Simulation summary

Task: estimate the RPBE//rev-vdW-DF2 result for the reaction NH3* + F* → NH2* + HF* on Ru(0001) (remark: not checked against measurements).
Answer: surface reaction energy ΔE, each adsorbate in its own cell 0.56 eV